pristine platinum (111) substrate, C atom (bonded to H, N and C, and to Pt of the surface; one of 2 alike) of intact adsorbed pyridine, adsorbed at a surface density of 0.94 × 10¹⁴ per cm² by r2SCAN+rVV10 → carbon–hydrogen bond length 1.09 angstrom, carbon–nitrogen bond length 1.39 angstrom, bond distance R(C–C) 1.43 angstrom, C–Pt bond length to the surface 2.20 angstrom, vertical offset Δz from the highest non-H atom of the pre-adsorption surface 2.1 angstrom